Compound	Symmetry	Case	Theory	Remark	Result
γ′-AlNi3	Pm-3m, cubic	(001) plane strained biaxially by +0.8%	EAM (force field)	-	strain energy Es 0.683 meV per atom; mean in-plane stress σ∥ (positive = tensile) 1.132 GPa
scheelite VScO4	-	(001) plane strained biaxially by -0.75%	MS-B86bl	-	strain energy Es 1.562 meV per atom; mean in-plane stress σ∥ (positive = tensile) -2.568 GPa
ZnAl2O4 spinel	Fd-3m	-2.25% uniaxial strain along [110]	r²SCAN	-	strain energy Es 4.551 meV per atom; applied uniaxial stress (σ > 0 for tension) -6.926 GPa
MgInAlTe4	I-4	+1% uniaxial strain along [100]	r²SCAN	-	strain energy Es 0.269 meV per atom; applied uniaxial stress (σ > 0 for tension) 0.256 GPa
AlBP2	P-4m2, tetragonal	(001) plane strained biaxially by -1%	MS2	-	strain energy Es 2.340 meV per atom; mean in-plane stress σ∥ (positive = tensile) -2.354 GPa
MoLaRa2O6	Fm-3m, cubic	(001) plane strained biaxially by -1%	PET-MAD-S 1.6 (machine-learned potential)	-	strain energy Es 6.691 meV per atom; mean in-plane stress σ∥ (positive = tensile) -2.970 GPa
GaAl5N6	P3m1	-3% uniaxial strain along [0001]	PET-OMat-S (machine-learned potential)	-	strain energy Es 12.25 meV per atom; applied uniaxial stress (σ > 0 for tension) -12.00 GPa
rutile-type ZrO2	P4_2/mnm, tetragonal	(001) plane strained biaxially by +2%	PBEsol	-	strain energy Es 9.931 meV per atom; mean in-plane stress σ∥ (positive = tensile) 6.405 GPa
AlInN2	R-3m, rhombohedral	(0001) plane strained biaxially by +3.6%	r²SCAN	-	strain energy Es 41.10 meV per atom; mean in-plane stress σ∥ (positive = tensile) 16.72 GPa
Ga2TeSe	P-6m2, hexagonal	ε_[11-20] = +1.2%, uniaxial	rVV10	-	strain energy Es 0.810 meV per atom; applied uniaxial stress (σ > 0 for tension) 0.755 GPa
GaAlB2N4	R3m	-0.5% biaxial strain in the (0001) plane	PET-OMAD-S (machine-learned potential)	-	strain energy Es 0.729 meV per atom; mean in-plane stress σ∥ (positive = tensile) -2.837 GPa
15R-ZnS	-	ε_[1-100] = -4.5%, uniaxial	LDA	-	strain energy Es 11.39 meV per atom; applied uniaxial stress (σ > 0 for tension) -4.121 GPa
ZnIn2TiO6	R3	-4.5% uniaxial strain along [0001]	SCAN+rVV10	-	strain energy Es 13.14 meV per atom; applied uniaxial stress (σ > 0 for tension) -7.917 GPa
Cu2La6SiGeSe14	P3, trigonal	ε_[1-100] = -3.6%, uniaxial	PET-MAD-S 1.6 (machine-learned potential)	-	strain energy Es 6.713 meV per atom; applied uniaxial stress (σ > 0 for tension) -2.279 GPa
Ga3InP3As	Amm2, orthorhombic	ε_[001] = -1%, uniaxial	GFN1-xTB (tight binding)	-	strain energy Es 0.456 meV per atom; applied uniaxial stress (σ > 0 for tension) -0.611 GPa
MgMoN2	P63/mmc	+1% biaxial strain in the (0001) plane	optB88-vdW	-	strain energy Es 3.935 meV per atom; mean in-plane stress σ∥ (positive = tensile) 6.231 GPa
CdSe	P4_2/mnm, tetragonal	+2.4% [110]/[001] shear strain	r²SCAN	-	strain energy Es 0.620 meV per atom; σ_shear 0.272 GPa
CuC2N3	Cmcm, orthorhombic	(001) plane strained biaxially by -2%	r2SCAN+D3(BJ)	-	strain energy Es 1.151 meV per atom; mean in-plane stress σ∥ (positive = tensile) -0.764 GPa
moganite (SiO2)	C2/c	+1.5% biaxial strain in the (100) plane	r2SCAN+rVV10	-	strain energy Es 1.163 meV per atom; mean in-plane stress σ∥ (positive = tensile) 0.986 GPa
Zn3MgSe3Te	Amm2, orthorhombic	(001) plane strained biaxially by +1.5%	PBEsol	-	strain energy Es 2.137 meV per atom; mean in-plane stress σ∥ (positive = tensile) 0.911 GPa
MgTe	F-43m	+1% uniaxial strain along [001]	PET-MAD-S 1.6 (machine-learned potential)	-	strain energy Es 0.311 meV per atom; applied uniaxial stress (σ > 0 for tension) 0.237 GPa
CaSrGe2Se4	P2/m, monoclinic	(001) plane strained biaxially by -1.2%	optB88-vdW	-	strain energy Es 1.963 meV per atom; mean in-plane stress σ∥ (positive = tensile) -1.005 GPa
SrGeF6	Fm-3m, cubic	(111) plane strained biaxially by -1.2%	SevenNet-0 (machine-learned potential)	-	strain energy Es 0.658 meV per atom; mean in-plane stress σ∥ (positive = tensile) -0.459 GPa
TeSe2	R-3m, rhombohedral	(0001) plane strained biaxially by +2%	r2SCAN+D3(BJ)	-	strain energy Es 6.087 meV per atom; mean in-plane stress σ∥ (positive = tensile) 1.710 GPa
AlIn4As4Sb	R3m, rhombohedral	+1.5% [1-100]/[11-20] shear strain	LDA	-	strain energy Es 0.601 meV per atom; σ_shear 0.472 GPa
Ba3Sb2O8	R-3m, rhombohedral	(0001) plane strained biaxially by -1.2%	r2SCAN+rVV10	-	strain energy Es 1.780 meV per atom; mean in-plane stress σ∥ (positive = tensile) -1.411 GPa
AlN	F-43m, cubic	(001) plane strained biaxially by +3%	r²SCAN	-	strain energy Es 15.74 meV per atom; mean in-plane stress σ∥ (positive = tensile) 7.907 GPa
Al2CuPt3	P3m1, trigonal	(0001) plane strained biaxially by +2.4%	PET-MAD-S 1.6 (machine-learned potential)	-	strain energy Es 14.20 meV per atom; mean in-plane stress σ∥ (positive = tensile) 6.131 GPa
CdMg3TeS3	R3m, rhombohedral	ε_[11-20] = -1%, uniaxial	r²SCAN	-	strain energy Es 0.407 meV per atom; applied uniaxial stress (σ > 0 for tension) -0.510 GPa
SiTe2	I-42d, tetragonal	+1.6% [001] uniaxial strain, lateral dimensions fixed	PET-OMat-S (machine-learned potential)	-	strain energy Es 0.533 meV per atom; applied uniaxial stress (σ > 0 for tension) 0.291 GPa
Al5W	R32, rhombohedral	ε_[1-100] = +2.4%, uniaxial	EAM (force field)	doubtful: it relaxed to a cell whose proportions differ from the given one's by over 8%	strain energy Es 1.995 meV per atom; applied uniaxial stress (σ > 0 for tension) 1.370 GPa
ZnO	F-43m	+0.8% biaxial strain in the (110) plane	PBEsol	-	strain energy Es 0.655 meV per atom; mean in-plane stress σ∥ (positive = tensile) 1.724 GPa